| crystal | symmetry | system | functional | remark | result |
|---|---|---|---|---|---|
| Fe3CoMnNi | No. 99 | - | PBEsol+DMFT | - | maximum PM-phase persistent d-shell moment 2.304 μB; largest instantaneous d-electron local moment 2.611 μB |
| CoPt2Pd2 | No. 139 | - | PBEsol+DMFT | - | maximum PM-phase persistent d-shell moment 1.505 μB; largest instantaneous d-electron local moment 1.903 μB; ratio of the quasiparticle effective mass to the band mass 2.248 |
| MnPd2Sn | Fm-3m | - | PBEsol+DMFT | - | maximum PM-phase persistent d-shell moment 3.899 μB; largest instantaneous d-electron local moment 3.985 μB |
| Zr4Pt2NiPd | No. 6 | ε_biax = +0.8% in the (001) plane | PBEsol+DMFT | - | maximum PM-phase persistent d-shell moment 0.061 μB; largest instantaneous d-electron local moment 1.044 μB; ratio of the quasiparticle effective mass to the band mass 1.031 |
| Co3CuAl3 | No. 160 | under uniaxial strain of +3% in the [0001] direction | PBEsol+DMFT | - | maximum PM-phase persistent d-shell moment 1.150 μB; largest instantaneous d-electron local moment 1.721 μB; ratio of the quasiparticle effective mass to the band mass 2.601 |
| Ti2TaOs | No. 123 | - | PBEsol+DMFT | - | maximum PM-phase persistent d-shell moment 0.080 μB; largest instantaneous d-electron local moment 1.583 μB; ratio of the quasiparticle effective mass to the band mass 1.079 |
| CrRu2Ir6 | No. 12 | ε_biax = +0.8% in the (001) plane | PBEsol+DMFT | - | maximum PM-phase persistent d-shell moment 0.414 μB; largest instantaneous d-electron local moment 2.098 μB; ratio of the quasiparticle effective mass to the band mass 1.128 |
| MoPd3Si5 | P3m1 | - | PBEsol+DMFT | - | maximum PM-phase persistent d-shell moment 0.297 μB; largest instantaneous d-electron local moment 1.842 μB; ratio of the quasiparticle effective mass to the band mass 1.130 |
| YMn2Co2 | I4/mmm | -0.5% biaxial strain in the (110) plane | PBEsol+DMFT | - | maximum PM-phase persistent d-shell moment 3.225 μB; largest instantaneous d-electron local moment 3.463 μB |
| NaRhS2 | No. 160 | - | PBEsol+DMFT | - | maximum PM-phase persistent d-shell moment 0.035 μB; largest instantaneous d-electron local moment 1.159 μB |
| SnMo3Se6Te2 | No. 156 | under 4.5 GPa pressure | PBEsol+DMFT | - | maximum PM-phase persistent d-shell moment 0.239 μB; largest instantaneous d-electron local moment 1.837 μB; ratio of the quasiparticle effective mass to the band mass 1.101 |
| IrCo2Ni8 | No. 12 | - | PBEsol+DMFT | - | maximum PM-phase persistent d-shell moment 1.184 μB; largest instantaneous d-electron local moment 1.728 μB; ratio of the quasiparticle effective mass to the band mass 2.334 |
| Ta2Ir3Co3 | No. 187 | - | PBEsol+DMFT | - | maximum PM-phase persistent d-shell moment 0.313 μB; largest instantaneous d-electron local moment 1.501 μB; ratio of the quasiparticle effective mass to the band mass 1.474 |
| VNi2Si3 | I-42d | - | PBEsol+DMFT | - | maximum PM-phase persistent d-shell moment 0.756 μB; largest instantaneous d-electron local moment 2.038 μB; ratio of the quasiparticle effective mass to the band mass 1.500 |
| Mn5B2Ga | No. 140 | - | PBEsol+DMFT | - | maximum PM-phase persistent d-shell moment 1.217 μB; largest instantaneous d-electron local moment 2.283 μB; ratio of the quasiparticle effective mass to the band mass 2.773 |
| austenite (iron) | - | under uniaxial strain of -1.5% in the [110] direction | PBEsol+DMFT | - | maximum PM-phase persistent d-shell moment 1.807 μB; largest instantaneous d-electron local moment 2.409 μB; ratio of the quasiparticle effective mass to the band mass 4.529 |
| Ta3MoN2 | No. 164 | P-3m1 site ordering, fraction of unlike pairs = 25% | PBEsol+DMFT | - | maximum PM-phase persistent d-shell moment 0.157 μB; largest instantaneous d-electron local moment 1.777 μB; ratio of the quasiparticle effective mass to the band mass 1.067 |
| MnFe6Ni7 | No. 123 | - | PBEsol+DMFT | - | maximum PM-phase persistent d-shell moment 2.384 μB; largest instantaneous d-electron local moment 2.901 μB |
| CaMnSb2 | No. 129 | ε_biax = +3% in the (001) plane | PBEsol+DMFT | - | maximum PM-phase persistent d-shell moment 4.669 μB; largest instantaneous d-electron local moment 4.707 μB |
| RhPd3 | No. 47 | - | PBEsol+DMFT | - | maximum PM-phase persistent d-shell moment 0.384 μB; largest instantaneous d-electron local moment 1.325 μB; ratio of the quasiparticle effective mass to the band mass 1.316 |
| CoPt7 | No. 225 | - | PBEsol+DMFT | - | maximum PM-phase persistent d-shell moment 1.910 μB; largest instantaneous d-electron local moment 2.014 μB |
| HgMnF6 | No. 12 | - | PBEsol+DMFT | - | maximum PM-phase persistent d-shell moment 2.958 μB; largest instantaneous d-electron local moment 3.111 μB |
| Co2AlGa2 | No. 164 | fixed Co2AlSi2 cell | PBEsol+DMFT | - | maximum PM-phase persistent d-shell moment 0.153 μB; largest instantaneous d-electron local moment 1.317 μB; ratio of the quasiparticle effective mass to the band mass 1.321 |
| Cr5Fe3 | No. 65 | - | PBEsol+DMFT | - | maximum PM-phase persistent d-shell moment 1.188 μB; largest instantaneous d-electron local moment 2.081 μB; ratio of the quasiparticle effective mass to the band mass 2.245 |
| W4Ni | I4/m | - | PBEsol+DMFT | - | maximum PM-phase persistent d-shell moment 0.108 μB; largest instantaneous d-electron local moment 1.082 μB; ratio of the quasiparticle effective mass to the band mass 1.109 |
| FeGe4O4 | No. 72 | - | PBEsol+DMFT | - | maximum PM-phase persistent d-shell moment 0.168 μB; largest instantaneous d-electron local moment 1.578 μB |
| ordered W0.5Mo0.5S2 | No. 35 | - | PBEsol+DMFT | - | maximum PM-phase persistent d-shell moment 0.073 μB; largest instantaneous d-electron local moment 1.720 μB |
| Fe3Cu4 | No. 146 | ε_biax = +1.5% in the (10-10) plane | PBEsol+DMFT | - | maximum PM-phase persistent d-shell moment 2.014 μB; largest instantaneous d-electron local moment 2.456 μB |
| CoIrAl | No. 216 | - | PBEsol+DMFT | - | maximum PM-phase persistent d-shell moment 1.669 μB; largest instantaneous d-electron local moment 1.936 μB; ratio of the quasiparticle effective mass to the band mass 6.279 |
| CuV4AlTe8 | P-42m | - | PBEsol+DMFT | - | maximum PM-phase persistent d-shell moment 2.307 μB; largest instantaneous d-electron local moment 2.703 μB |
| VAu2 | P6/mmm | - | PBEsol+DMFT | not the ground state | maximum PM-phase persistent d-shell moment 1.707 μB; largest instantaneous d-electron local moment 2.574 μB; ratio of the quasiparticle effective mass to the band mass 2.819 |
| ScMnO3 | P21/c | - | PBEsol+DMFT | not the ground state | maximum PM-phase persistent d-shell moment 3.878 μB; largest instantaneous d-electron local moment 3.967 μB |